Simulation summary

formula  symmetry  system  theory  wavenumber below which modes carry 50% of the heat in a polycrystal with 100 nm grains [1/cm]  wavenumber below which modes carry 90% of the heat in a polycrystal with 100 nm grains [1/cm]
SrInAsO  P63mc  at 600 K  r2SCAN  62  132